Calculated properties

Crystal, System, Theory, Remark, ¹⁷O quadrupole coupling constant (C_Q) [MHz], EFG asymmetry parameter η
low-density amorphous structure of InGaZnO4 at 5.24 grams per cubic centimetre, "O atom (bonded to 2 In, 1 Ga and 1 Zn; 2.97 Å from the defect) at an O vacancy holding two H (charge +2; as one H on metal and a hydroxyl; the missing O was bonded to 2 In and 2 Zn; nearest metals In at 2.0 Å, In at 2.2 Å, Zn at 2.2 Å, Zn at 2.3 Å and Ga at 3.4 Å)", DFT (r2SCAN), such values missed their lab check; a learned potential made the glass, -2.30, 0.36